{"formula": "orthorhombic Ca₂Ni₃Cu₄", "sg": "Fmmm, orthorhombic", "xc": "DFT-r2SCAN", "average Bader charge of Ca [e]": 1.31, "average Bader charge of Ni [e]": -0.40, "average Bader charge of Cu [e]": -0.35}
{"formula": "tetragonal Na₄SbO₅", "sg": "I4, tetragonal", "xc": "r2SCAN shifted to the HSE06 gap", "refractive index n (λ → ∞)": 2.39, "ε_inf": 5.73, "refractive index at 589 nm": 1.35, "Δn(λ → ∞)": 0.966, "double refraction for 589 nm light": 0.467, "optical absorption edge at 1 μm⁻¹ (direct transitions only) [eV]": 0.76}
{"formula": "CsWAsO6", "sg": "Ima2", "xc": "r2SCAN shifted to the HSE06 gap", "refractive index at 589 nm for light polarized along a": 2.12, "refractive index along the b axis at 589 nm": 2.20, "c-axis refractive index at 589 nm": 2.15}
{"formula": "monoclinic LaSc₃Se₆", "sg": "P2₁/m, monoclinic", "xc": "DFT-r2SCAN", "elastic stiffness C46 [GPa]": -3.3}
{"formula": "IrPtIn2", "sg": "P4/mmm", "xc": "DFT-r2SCAN", "interband ε_2 averaged over 800–2500 nm": 18}
{"formula": "tetragonal FeCu₂Al₃", "sg": "P4/mmm, tetragonal", "xc": "DFT-r2SCAN", "compression modulus [GPa]": 135}
{"formula": "monoclinic Nb₂WSeS₅", "sg": "Cm, monoclinic", "xc": "r2SCAN+rVV10", "reflectivity (450 nm) [%]": 38, "reflectivity (550 nm) [%]": 30, "reflectivity (633 nm) [%]": 27, "reflectivity (650 nm) [%]": 26}
{"formula": "tetragonal copper ferrite (CuFe₂O₄)", "sg": "P4₁22, tetragonal", "xc": "DFT-r2SCAN", "mean Cu spin magnetic moment including the spin polarization it induces [μ_B]": 0.86}
{"formula": "La2ScCu2", "sg": "P4/mbm", "xc": "DFT-r2SCAN", "average Bader charge of La [e]": 1.04, "average Bader charge of Sc [e]": 0.67, "average Bader charge of Cu [e]": -1.37}
{"formula": "trigonal BaAg₂MnV₂O₈", "sg": "P3̄, trigonal", "xc": "r2SCAN+U", "depth of the other spin channel's band edge below the valence band maximum [eV]": 0.69, "spin splitting between the conduction band edges [eV]": 0.06}
{"formula": "tetragonal CrNi₆Al", "sg": "P4/mmm, tetragonal", "xc": "DFT-r2SCAN", "Al quadrupolar coupling magnitude [MHz]": 0.183, "position of the highest-frequency peak in the aluminum NQR spectrum [MHz]": 0.055}
{"formula": "monoclinic La₂RhPd", "sg": "P2₁/m, monoclinic", "xc": "DFT-r2SCAN", "calculated bandgap [eV]": 0.00}
{"formula": "YMgPt2Ga4", "sg": "Amm2", "xc": "DFT-r2SCAN", "number of electrons in occupied 4p states per Ga atom": 2.3, "Ga 4p-band center vs. E_F (occupied states) [eV]": -3.50}
{"formula": "rhombohedral KBiZn₂Cl₈", "sg": "R3̄, rhombohedral", "xc": "r2SCAN shifted to the HSE06 gap + spin-orbit coupling", "optical absorption edge at 1 μm⁻¹ (direct transitions only) [eV]": 3.52, "calculated absorption onset energy minus bandgap [eV]": 0.07, "optical absorption edge at 10 μm⁻¹ (direct transitions only) [eV]": 3.84, "α at 589 nm (direct transitions only) [per μm]": 0.00, "theoretical maximum power conversion efficiency of a 0.5 μm thick solar cell from direct absorption [%]": 1.1}
{"formula": "monoclinic Au₈InAl₂", "sg": "C2/m, monoclinic", "xc": "DFT-r2SCAN", "interband contribution to ε_2 at 0.5 eV": 104, "interband contribution to ε_2 at 0.75 eV": 59, "interband contribution to ε_2 at 1 eV": 48, "interband contribution to ε_2 at 1.25 eV": 36, "interband contribution to ε_2 at 1.5 eV": 26, "interband contribution to ε_2 at 2 eV": 16}
{"formula": "hexagonal Ti₄In₃", "sg": "P6₃/m, hexagonal", "xc": "DFT-r2SCAN", "magnetic moment [μ_B/atom]": 0.00}
{"formula": "tetragonal HfPd₉Al₂", "sg": "P4/mmm, tetragonal", "xc": "DFT-r2SCAN", "resistivity × MFP, worst axis [×10⁻¹⁶ Ω m²]": 20.0}
{"formula": "alpha-MoSi2", "sg": "I4/mmm", "xc": "DFT-r2SCAN", "E_f [eV atom⁻¹]": -0.47, "measured": "formation enthalpy = -131.4 kJ/mol, or -0.454 eV/atom (298 K)"}
{"formula": "RhGa3", "sg": "Cmcm", "xc": "DFT-r2SCAN", "N(E_F) [per eV per atom]": 0.30}
{"formula": "trigonal CsBaMn₂I₈", "sg": "P3̄, trigonal", "xc": "r2SCAN+U+rVV10", "electric field gradient V_zz at Cs [×10²¹ V/m²]": 0.43, "quadrupole asymmetry parameter for cesium": 0.00, "Cs quadrupolar coupling magnitude [MHz]": 0.036, "position of the highest-frequency peak in the cesium NQR spectrum [MHz]": 0.008, "electric field gradient V_zz at Ba [×10²¹ V/m²]": -6.02, "quadrupole asymmetry parameter for barium": 0.00}
{"formula": "monoclinic Fe₃RhAs₄", "sg": "Pm, monoclinic", "xc": "DFT-r2SCAN", "G-modulus [GPa]": 71.0, "elastic modulus [GPa]": 170, "Poisson coefficient": 0.20, "crystallographic density D_x [g/cm³]": 8.06, "bulk modulus B [GPa]": 91.3, "elastic anisotropy index Aᵁ": 0.39}
{"formula": "hexagonal ruthenium trioxide (RuO₃)", "sg": "P6₃22, hexagonal", "xc": "DFT-r2SCAN", "abs. cross section per particle volume (small sphere in water, 400–700 nm) [μm²/μm³]": 21, "abs. cross section per particle volume (small sphere in water, 700–1350 nm) [μm²/μm³]": 5.5}
{"formula": "SnP4O12", "sg": "C2/c", "xc": "DFT-HSE06", "calculated lowest direct bandgap [eV]": 5.06, "calculated fundamental gap including spin–orbit effects [eV]": 5.00, "calculated minimum direct band gap with spin-orbit coupling [eV]": 5.06}
{"formula": "monoclinic Ag₂Au₂Zn₃", "sg": "C2/m, monoclinic", "xc": "DFT-r2SCAN", "calculated fundamental gap including spin–orbit effects [eV]": 0.00}
{"formula": "orthorhombic Zr₂RhPd", "sg": "Pmc2₁, orthorhombic", "xc": "DFT-r2SCAN", "reflectivity (450 nm) [%]": 47, "reflectivity (550 nm) [%]": 50, "reflectivity (633 nm) [%]": 52, "reflectivity (650 nm) [%]": 53}
{"formula": "W2Ga2Al7", "sg": "C2/m", "xc": "DFT-r2SCAN", "electric field gradient V_zz at W [×10²¹ V/m²]": 10.5, "quadrupole asymmetry parameter for tungsten": 0.74, "electric field gradient V_zz at Ga [×10²¹ V/m²]": 8.68, "quadrupole asymmetry parameter for gallium": 0.15, "Ga quadrupolar coupling magnitude [MHz]": 35.9, "position of the highest-frequency peak in the gallium NQR spectrum [MHz]": 18.0}
{"formula": "monoclinic Tm₅Ir₂", "sg": "C2/c, monoclinic", "xc": "DFT-r2SCAN", "Tm 5d partial density of states at the Fermi level per eV per Tm atom": 0.85, "Ir 5d partial density of states at the Fermi level per eV per Ir atom": 0.17}
{"formula": "orthorhombic ScCo₂Ge₄", "sg": "Pnma, orthorhombic", "xc": "DFT-r2SCAN", "N(E_F) [per eV per atom]": 0.27}
{"formula": "Ti3RhN", "sg": "Cmcm", "xc": "DFT-r2SCAN", "CIE L*": 78, "CIE a*": 0.00, "yellowness (b*)": 7, "chroma (C*_ab)": 7}
{"formula": "tetragonal CaAu₅In", "sg": "I4̄m2, tetragonal", "xc": "DFT-r2SCAN", "minimum Au–In interatomic distance [Å]": 2.72, "shortest Au–Au distance [Å]": 2.81, "minimum Ca–Au interatomic distance [Å]": 3.09}
{"formula": "monoclinic Rb₂PuF₇", "sg": "C2/c, monoclinic", "xc": "DFT-r2SCAN", "ΔE to next VB (same spin) [eV]": 0.00, "depth of the opposite-spin valence-band top below the VBM [eV]": 0.77}
{"formula": "triclinic C₁₂H₁₂Ho₂N₂O₁₆", "sg": "P1̄, triclinic", "xc": "r2SCAN+rVV10", "mean atoms-in-molecules (AIM) basin volume for N [Å³]": 10.5, "mean atoms-in-molecules (AIM) basin volume for H [Å³]": 4.6, "mean atoms-in-molecules (AIM) basin volume for Ho [Å³]": 12.5, "mean atoms-in-molecules (AIM) basin volume for C [Å³]": 5.9, "mean atoms-in-molecules (AIM) basin volume for O [Å³]": 15.7}